DFT results

Formula; Space group; System; Functional; Result; measured
(0 0 1)-oriented tetragonal cadmium gallium sulfide surface; P-4m2, #115; -; HSE06, with the vacuum from r2SCAN+rVV10; "ionization energy I from DFT-HSE06 6.98 eV; E_vac − E_CBM (HSE06, most stable face) 5.21 eV"; -
(0 0 1)-oriented γ-elemental gallium surface; Cmcm, #63; alternative slab cut; DFT (r2SCAN); surface energy per unit area 0.53 J/m²; Ga (Cmce): mean surface energy = 0.77 J/m² (293 K)